Calculated properties

compound; space group; system; method; remark; result
PtCo2Ir(100) surface; P4/nmm, #129; 7.4-Å-thick slab; hybrid DFT (HSE06); doubtful: the result may owe much to the strain of another method's geometry; magnetic moment 1.48 μB per atom
Zn3Pt; Pm-3m, #221; Mn substitutional on Pt, sublattice concentration 1/8; DFT (r2SCAN); -; "density of states within about 0.4 eV of the Fermi level 0.273 states/eV per atom; spin polarisation near the Fermi level -1.51 %; net spin moment of the cell 3.51 μB; largest spin moment on one atom 3.755 μB"
InGd3O6; Cmc2_1, #36; Sn substitutional on In, sublattice concentration 1/4; DFT (r2SCAN); -; largest spin moment on one atom 6.934 μB
WCrCN(11-20) surface; P3m1, #156; 4.2-Å-thick slab; hybrid DFT (HSE06); doubtful: it includes the strain energy of another functional's geometry; surface energy 2.95 J/m²
Al4PtNi7; Pm, #6; -; DFT (r2SCAN); -; "density 8.443 g/cm³; mean distance to the nearest neighbour 2.410 Å; lattice constant a 5.030 Å; lattice constant b 3.768 Å; lattice constant c 7.408 Å; β of the conventional cell 90.65 °"
AgSbS(100) surface; Pnma, #62; 18.5-Å-thick slab; hybrid DFT (HSE06); -; "mean distance to the nearest neighbour 2.456 Å; distance between the film's outermost nuclei 16.79 Å; shortest distance between two atoms 2.407 Å"
L12 Pt3Cr(111) surface; -; 4.5-Å-thick slab; DFT (PBEsol); -; work function 5.45 eV
Al2Nb2Ti3; R-3m, #166; -; DFT (PBEsol); -; volume 16.5 Å³ per atom
Pd2Mg4Sr; P4_2/mnm, #136; Ni substitutional on Pd, sublattice concentration 1/8; DFT (PBEsol); -; substitution energy 1.44 eV
Cd2HgS3; Cmc21; (100) surface, 6.2 Å film; PBEsol+D3; -; electron affinity 4.11 eV
Co2CaBP(100) surface; I4mm, #107; 7.2-Å-thick slab; rVV10; doubtful: it includes the strain energy of another functional's geometry; surface energy 1.91 J/m²
SnIn8Ca2; Cmmm, #65; -; DFT (r2SCAN); -; density of states within about 0.4 eV of the Fermi level 0.460 states/eV per atom
blue gold (In2Au); -; Ti substitutional on In, doped with 12.5% titanium; hybrid DFT (HSE06); -; "density of states within about 0.4 eV of the Fermi level 0.405 states/eV per atom; spin polarisation near the Fermi level 22.00 %; net spin moment of the cell 1.566 μB; largest spin moment on one atom 1.248 μB"
Ba3SiO(001) surface; Pnma, #62; 11.1-Å-thick slab; hybrid DFT (HSE06); -; surface energy 0.43 J/m²
CuNb2CS2; P3m1, #156; neutral Cu-on-S antisite defect (6-fold site), 24 atoms per supercell; DFT (PBEsol); -; density of states within about 0.4 eV of the Fermi level 0.282 states/eV per atom
Mg8LaZn4; C2/m; Li substituting for Mg (12-fold site), 1 in 16; hybrid DFT (HSE06); doubtful; density of states within about 0.4 eV of the Fermi level 0.295 states/eV per atom
CuMg2F8; C2/m, #12; -; DFT (PBEsol); -; largest spin moment on one atom 0.489 μB
InNa4Br5(001) surface; I4/m, #87; 12.2-Å-thick slab; HISS+SOC; -; ionization energy 5.84 eV
AlNiRuNb; I-4m2, #119; -; hybrid DFT (HSE06); doubtful: it includes the strain energy of another functional's geometry; formation energy -0.58 eV per atom
Hf2Pt9Bi; P4/mmm; -; OFR2; -; density of states within about 0.4 eV of the Fermi level 0.437 states/eV per atom
AgRhMg6; C2/m, #12; In substitutional on Mg (13-fold site), sublattice concentration 1/24; DFT (r2SCAN); -; substitution energy -0.18 eV
CrP4(001) surface; C2/c, #15; 7.9-Å-thick slab; vdW-DF2; doubtful; "density of states within about 0.2 eV of the Fermi level 0.344 states/eV per atom; spin polarisation near the Fermi level 20.02 %; largest spin moment on one atom 1.135 μB"
MgPtCu4; F-43m; neutral Cu vacancy, 24-atom cell, from the pure elements; BEEF-vdW; -; formation energy 0.66 eV
Cr3Si-type V3Ge; -; Mo substitutional on vanadium, doped with 4.17% molybdenum; DFT (PBEsol); -; density of states within about 0.4 eV of the Fermi level 1.234 states/eV per atom